CoCp(CO)2 adsorbed on bare amorphous InGaZnO4, molecular adsorbate, areal density 0.86 nm⁻²; r2SCAN+rVV10 (remark: one small patch, and a learned potential made the glass; a bond of the surface opens); length of the shortest adsorbate-to-surface Co-Ga bond 2.29 Å; length of the shortest adsorbate-to-surface O-Zn bond 2.02 Å; length of the shortest adsorbate-to-surface C-O bond 1.32 Å; largest change in d(Co–C) from the free to the adsorbed molecule 0.179 Å; largest change in d(C–O) from the free to the adsorbed molecule 0.119 Å; largest change in C-C bond length on adsorption 0.029 Å